DFT results

compound; symmetry; case; experimental value; method; remark; result
trigonal Li₂PbF₆; P3̄1m, No. 162; -; -; r2SCAN meta-GGA; -; volume per atom 11.2 A^3/atom
Ta5VSi4; P4/m; -; -; DFT (PBEsol); -; volume per atom 15.1 A^3/atom
hexagonal RbTlSc₂Te₄; P6̄m2, No. 187; -; -; DFT (PBEsol); -; calculated energy band gap 0.42 eV
antifluorite Mg₂Ge; Fm3̄m, No. 225; +2% biaxial strain in the (111) plane, other dimensions held; unstrained Mg2Ge (antifluorite, Fm-3m): smallest direct gap = 1.64 eV (E0 transition at k = 0, tentative assignment, electroreflectance); MN12-SX; -; calculated direct gap E_g,dir 0.844 eV
Fe7Al; I4/mmm; -; -; r2SCAN meta-GGA; -; "mean density of states in a window of roughly ±0.2 eV centred on E_F 0.492 states/eV per atom; spin polarisation near the Fermi level -32.62 %; max. atomic spin moment m_s 2.698 μB"
anti-K2NiF4-type Ca₄Bi₂O; -; +1.2% shear strain between [001] and [100]; -; PET-OMat-S (machine-learned potential); -; "ΔE vs. the undeformed cell 0.311 meV/atom; σ_shear 0.297 GPa"
tetragonal RuIn₂; I4/mcm, No. 140; on the lattice of RuSn2; -; PET-MAD-S 1.6 (machine-learned potential); doubtful; "G_VRH 70.79 GPa; Young's modulus E in the Hill approximation 185.3 GPa; c11 207.8 GPa; c12 132.4 GPa; c13 120.0 GPa; c33 313.9 GPa"
tetragonal Lu₂BiO₂; I4/mmm, No. 139; at 8 GPa; -; DFT (PBEsol); -; mean density of states in a window of roughly ±0.2 eV centred on E_F 0.108 states/eV per atom
rhombohedral SrReF₆; R3̄m, No. 166; on the lattice of BaReF6; -; PBEsol+SOC; -; total magnetic moment per atom 0.36 μB per atom
orthorhombic Zr₃Bi₂Sb; Cmcm, No. 63; -; -; r2SCAN meta-GGA; -; "density 9.075 g/cm³; mean distance to the closest neighbouring atom 2.930 Å; cell length a 3.849 Å; lattice constant b 10.72 Å; c 14.43 Å; average nearest-neighbor distance at the 9-coordinate Zr site 3.170 Å"
CePt2Zn3; P6/mmm; -; -; PBEsol+SOC; -; "mean density of states in a window of roughly ±0.2 eV centred on E_F 1.456 states/eV per atom; max. atomic spin moment m_s 0.240 μB; highest atom-resolved orbital moment m_L in absolute value 0.121 μB"
triclinic C₄H₂₀B₄Cl₂N₂O₆; P1̄, No. 2; +2.4% uniaxial strain along [010]; -; HSE06+D3; -; volume per atom 9.5 A^3/atom